Simulation summary

SrAg2PbCl6 [R-3] was studied in HSE06 (remark: without LO-TO splitting), where its highest phonon wavenumber at q = 0 (without LO–TO splitting) equals 224 1/cm.

In2Ga3Sb5 [I-4m2] was studied in PBEsol (remark: without LO-TO splitting), where its highest phonon wavenumber at q = 0 (without LO–TO splitting) equals 212 1/cm.

yttrium scandium aluminum nitride (YScAl₂N₄) [#99] was studied in HSE06 (remark: without LO-TO splitting), where its highest phonon wavenumber at q = 0 (without LO–TO splitting) equals 841 1/cm.

Within LDA, SbSeO [I4/mmm] (remark: without LO-TO splitting) is found to have a highest phonon wavenumber at q = 0 (without LO–TO splitting) of 396 1/cm.

Within HSE06, strontium nickel arsenide (SrNi₂As₂) [#139] ((100) in-plane biaxial strain of +3%) (remark: without LO-TO splitting) is found to have a highest phonon wavenumber at q = 0 (without LO–TO splitting) of 233 1/cm.

Within r2SCAN, NiSnF6 [R-3] (remark: without LO-TO splitting) is found to have a highest phonon wavenumber at q = 0 (without LO–TO splitting) of 612 1/cm.

Ti₂ZnN MAX phase ((0001) in-plane biaxial strain of +1%) was studied in r2SCAN (remark: without LO-TO splitting), where its highest phonon wavenumber at q = 0 (without LO–TO splitting) equals 599 1/cm.

intermetallic NbMnRuIr [#216] ((111) in-plane biaxial strain of +0.5%) was studied in PBEsol (remark: without LO-TO splitting), where its highest phonon wavenumber at q = 0 (without LO–TO splitting) equals 231 1/cm.

WRh4 [I4/m] (on the lattice of CrRh4) was studied in PBEsol (remark: without LO-TO splitting), where its highest phonon wavenumber at q = 0 (without LO–TO splitting) equals 256 1/cm.

Within SevenNet-0 (machine-learned potential), Pt₅IrGe₂Si [#38] (remark: doubtful: it relaxed to a cell whose proportions differ from the given one's by over 8%; without LO-TO splitting) is found to have a highest phonon wavenumber at q = 0 (without LO–TO splitting) of 333 1/cm.

Within LDA, CaAg₂GeS₄ [#23] (remark: without LO-TO splitting) is found to have a highest phonon wavenumber at q = 0 (without LO–TO splitting) of 392 1/cm.

Sn₃Si₆C [#44] (ε_biax = +3% in the (001) plane, all other strains zero) was studied in PET-OMat-S (machine-learned potential) (remark: without LO-TO splitting), where its highest phonon wavenumber at q = 0 (without LO–TO splitting) equals 436 1/cm.

Within PBEsol, Rb₂TeO₂F₄ [#87] (uniaxial strain ∥ [001]: -2.4%) (remark: without LO-TO splitting) is found to have a highest phonon wavenumber at q = 0 (without LO–TO splitting) of 809 1/cm.

intermetallic IrPdCuAl [#216] (uniaxial strain ∥ [110]: -0.5%) was studied in PBEsol (remark: without LO-TO splitting), where its highest phonon wavenumber at q = 0 (without LO–TO splitting) equals 303 1/cm.

Within r2SCAN, zirconium platinum nickel germanide (Zr₄Pt₃NiGe₄) [#160] (remark: without LO-TO splitting) is found to have a highest phonon wavenumber at q = 0 (without LO–TO splitting) of 262 1/cm.

copper zirconium phosphide (Cu₂ZrP₂) [#164] (uniaxial strain ∥ [0001]: +4.5%) was studied in LDA (remark: without LO-TO splitting), where its highest phonon wavenumber at q = 0 (without LO–TO splitting) equals 351 1/cm.